DFT results

With ωB97M-V//ωB97X-D3(BJ), we obtain for gaseous CF3OCHF2 (name: difluoromethyl trifluoromethyl ether) a C 2p contribution to the orbital occupied by the extra electron in the fragmented anion of 39 %, an O 2p contribution to the orbital occupied by the extra electron in the fragmented anion of 34 %, a F 2p contribution to the orbital occupied by the extra electron in the fragmented anion of 21 % and an RMS radius of the excess-electron orbital in the fragmented anion of 2.0 Å.